GaSiTe3 (space group C2/m, monoclinic)
functional: HSE06+D3(BJ)
computed smallest direct gap: 0.822 eV

LuS4Ta (space group P2/m, monoclinic)
functional: rVV10
remark: doubtful: the gap is so narrow that the bands may be crossed or inverted
computed smallest direct gap: 0.148 eV

Cd5S3Se3Zn (space group P3m1, trigonal), under biaxial strain of -2.25% in the (10-10) plane, other dimensions fixed
functional: TPSS
computed smallest direct gap: 0.955 eV

O7SrTi3 (space group P21/m, monoclinic), +2% uniaxial deformation along [100]
functional: GW (G0W0 from HSE06)
computed smallest direct gap: 5.077 eV

Cd4O8SiSn (space group P2/m, monoclinic)
functional: GW (G0W0 from r²SCAN)
computed smallest direct gap: 2.046 eV

C6H4BBrO2 (space group C2/c, monoclinic), -0.75% (001) biaxial strain
functional: LDA
computed smallest direct gap: 3.738 eV

F6NaTa (space group P42/mcm, tetragonal), +2.25% shear deformation between [001] and [110]
functional: WC
computed smallest direct gap: 6.107 eV

Br2IRb (space group R-3m, rhombohedral), cell parameters taken from KIBr2
functional: PBEsol
computed smallest direct gap: 2.138 eV

Cd6S5Te (space group R3), +1% uniaxial strain along [1-100], other dimensions held
functional: r²SCANh
computed smallest direct gap: 1.901 eV

CaI4Tl2 (space group C2/m, monoclinic)
functional: evGW0@r²SCAN
computed smallest direct gap: 4.798 eV

AuAlSTe (space group I212121)
functional: WC
computed smallest direct gap: 0.366 eV

CaCsH4Rb (space group Cmcm, orthorhombic)
functional: r²SCAN0
computed smallest direct gap: 5.186 eV

C14H14PtO16 (space group P-1)
functional: HSE06
computed smallest direct gap: 2.982 eV

F4HLi5 (space group C2/m, monoclinic)
functional: PBEsol
computed smallest direct gap: 6.284 eV

Cd2Pb4SSe4Te (space group C2, monoclinic), -0.8% (100) biaxial strain
functional: M06-SX
computed smallest direct gap: 1.204 eV

In2Ga4Te5Se (space group Cm), +1.5% biaxial strain in the (010) plane
functional: HSE06+D3
computed smallest direct gap: 1.595 eV
E_strain: 1.508 meV per atom
average in-plane stress (σ_xx + σ_yy)/2 (tensile > 0): 0.528 GPa

C28H16N2 (space group C2/c, monoclinic)
functional: rVV10
remark: doubtful: the cell isn't fully relaxed
computed smallest direct gap: 1.523 eV

CH4 (space group I-43m)
functional: LDA
computed smallest direct gap: 7.623 eV

Br5Cs2Li2Na (space group P1, triclinic), +3% [100] uniaxial strain, lateral dimensions fixed
functional: evGW0@r²SCAN
computed smallest direct gap: 7.080 eV

P4Si3 (space group P-43m, cubic), cell parameters taken from Si3As4
functional: HSE06+D3(BJ)
computed smallest direct gap: 1.479 eV

Co4MgS8Zn (space group F-43m, cubic), -3% (111) biaxial strain
functional: PBEsol
computed smallest direct gap: 0.576 eV

Ag2TeBr6 (space group R-3)
functional: HSE06+D3(BJ)
computed smallest direct gap: 3.010 eV

Al4GaN5 (space group I-4m2, tetragonal)
functional: vdW-DF-C09
computed smallest direct gap: 3.353 eV

chalcopyrite CuGaS2 (space group I-42d, tetragonal), -3.6% (110) biaxial strain
functional: LDA
computed smallest direct gap: 1.245 eV
observed: unstrained CuGaS2 (chalcopyrite, I-42d): band gap 2.5 eV (298 K, direct)